Calculated properties

- an As dangling bond (backed by one Al, one Ga and one In) with added F near the interface of Al2O3 on As-terminated In0.5Ga0.5As(001), 1.1 Å into the In0.5Ga0.5As from interface 1, the upper As-terminated (001) face of In0.5Ga0.5As against Al2O3: r2SCAN (remark: one site in one model; one charge is only metastable; a lower structure may be missing; the passivant doesn't stay bonded at the defect; the defect moves or rebonds away from this site; the same calculation in HSE06 missed its lab check) transition level above valence band of In0.5Ga0.5As (0/-1) 0.51 eV, transition level above valence band of In0.5Ga0.5As (-1/-2) 0.84 eV